Compound	System	Functional	Remark	Ground-state intrinsic atomic orbital (IAO) charge on the tungsten atom [e]
a-HfO2/1L-WSe2 heterostructure	W atom (bonded to 1 H at 1.86 Å and 5 Se at 2.47 to 2.57 Å; bonded to the added H; 3.2 Å into the monolayer WSe2 from the other interface) at a Se vacancy with added 2 H (charge 0; 2.0 Å into the monolayer WSe2 from the interface) in a stack	HSE06 on HSE06+D3(BJ) geometries	one small model of the interface	0.38